DFT results

crystal & space group & functional & result \\
\hline
Rb$_2$PdF$_5$ & P4/mmm & r²SCAN & electron effective mass along c 0.25 m_e \\
SiTeS & P2$_1$/c & r2SCAN+rVV10 & effective mass of electrons at an angle of 3° to the crystallographic c axis 0.42 m_e; m$_e$* along b 0.62 m_e; electron effective mass at 3° from the normal to the bc plane 3.0 m_e \\
Mg$_2$ZnCrN$_4$ & I$\bar{4}$2m & r²SCAN & in-plane electron effective mass m*$_{ab}$ 0.66 m_e; electron effective mass along c 4.4 m_e \\
PbNiIO$_6$ & P312 & r²SCAN & in-plane electron effective mass m*$_{ab}$ 2.0 m_e; electron effective mass along c 2.2 m_e \\
LiTlIn$_2$I$_4$ & P2/m & r2SCAN+rVV10 & effective mass of electrons in the [101] direction 0.30 m_e; effective mass of electrons in the [10$\bar{1}$] direction 0.39 m_e; m$_e$* along b 0.56 m_e \\
Mg2InVO6 & R3 & r²SCAN & in-plane electron effective mass m*$_{ab}$ 2.5 m_e; electron effective mass along c 4.1 m_e \\
CsYGeS$_3$ & P2$_1$/m & r2SCAN+rVV10 & m$_e$* along b 0.18 m_e; electron effective mass along a direction 17° from [10$\bar{1}$] 7.5 m_e; electron effective mass along a direction 2° from [101] 21 m_e \\
Na2BaPa2O7 & I4/mmm & r²SCAN & in-plane electron effective mass m*$_{ab}$ 8.9 m_e \\
TbPS$_4$ (terbium thiophosphate) & I4$_1$/acd & r²SCAN & in-plane electron effective mass m*$_{ab}$ 1.9 m_e; electron effective mass along c 1.5 m_e \\
RbPrSe$_2$ & R$\bar{3}$m & r2SCAN+rVV10 & in-plane electron effective mass m*$_{ab}$ 0.47 m_e; electron effective mass along c 0.71 m_e \\
Fr$_2$Ga$_2$As$_2$Se & C2/m & r2SCAN+rVV10 & m$_e$* along b 0.13 m_e; electron effective mass at 14° from the normal to the bc plane 0.46 m_e; effective mass of electrons at an angle of 14° to the crystallographic c axis 2.2 m_e \\
LiSm2MnS5 & Cmc21 & r²SCAN & electron effective mass along c 0.54 m_e; m$_e$* along b 0.65 m_e; m$_e$* along a 1.1 m_e \\
AgTeO3 & P21/m & r²SCAN & effective mass of electrons in the [10$\bar{1}$] direction 1.1 m_e; electron effective mass along a direction 15° from [101] 1.8 m_e; m$_e$* along b 2.6 m_e \\
LaScGe2O7 & C2 & r²SCAN & effective mass of electrons at an angle of 16° to the crystallographic c axis 0.45 m_e; m$_e$* along b 0.56 m_e; electron effective mass at 16° from the normal to the bc plane 0.57 m_e \\
CaSnCl$_4$ & C2/m & r2SCAN+rVV10 & m$_e$* along b 0.48 m_e; effective mass of electrons at an angle of 14° to the crystallographic c axis 1.2 m_e; electron effective mass at 14° from the normal to the bc plane 5.3 m_e \\
LiZnAlF$_6$ & P$\bar{3}$1c & r²SCAN & in-plane electron effective mass m*$_{ab}$ 0.60 m_e; electron effective mass along c 0.70 m_e \\